* TiAl [P4/mmm], L1₀, uniaxial compressive stress along [110], all other stress components zero: DFT (r2SCAN) E_strain at 0.8% compressive strain 0.5 meV per atom, E_strain at 2% compressive strain 3.6 meV per atom, E_strain at 4% compressive strain 15.2 meV per atom, E_strain at 6% compressive strain 36.2 meV per atom, E_strain at 8% compressive strain 68.0 meV per atom, E_strain at 10% compressive strain 111.7 meV per atom
* carbon substituted for silicon near the interface of SiO2 with the (11-20) face of 4H-SiC, 6.8 Å into the 4H-SiC from interface 1, at a site bonded to 4 C, Fermi level at the VBM of 4H-SiC, against graphite and Si: HISS (remark: one site in one model; not checked against measurements) ΔH_f (q = 0) 4.14 eV
* clean GaN(10-10) surface, O atom (bonded to C) of intact adsorbed CO, surface concentration Γ = 1.01 nm⁻²: HSE06 ΔSCF on r²SCAN+rVV10 geometries (remark: its lab check passed, but had no case like this) O 1s binding energy (referenced to the vacuum level of the adsorbate-free surface, calibrated to one measured line) 535.75 eV
* ZrO2(-111) (monoclinic, hydroxylated, bridging OH at 4.5 nm⁻²), N atom (in C9H17N2Zr; bonded to 2 C and Zr, and to Zr of the surface; one of 2 alike) of the adsorbed product of the step O-H* + ZrCp(NMe2)3 → O-Zr(C5H5)(NMe2)2* + HNMe2, surface concentration Γ = 0.75 nm⁻²: HSE06 ΔSCF on r²SCAN+rVV10 geometries (remark: not checked against measurements; the product may have lower forms) ΔE_B N 1s relative to ZrCp(NMe2)3 in the gas phase, N with 2 C and Zr neighbours, averaged over 3 atoms -0.12 eV